Computed values

Task: estimate the LAK on r2SCAN geometries result for an In atom (neighbours O at 2.07, 2.08, 2.13, 2.17 and 2.23 Å; nearest metal In at 3.24 Å; 4.49 Å from the defect) at an O vacancy (charge +1; the missing O was bonded to 2 In and 1 Ga; nearest metals Ga at 1.8 Å, In at 2.3 Å, In at 2.4 Å, Ga at 3.2 Å and In at 3.4 Å) in InGaZnO4 (amorphous, low density, 5.24 g/cm³) (remark: a learned potential made the glass; this form is never the stable one in HSE06).
Answer: atomic s spin population ρ_s in the PAW sphere 0.002 electrons, l = 1 projected spin population in the atom's PAW augmentation sphere 0.001 electrons and local d spin magnetization in the PAW sphere 0.000 electrons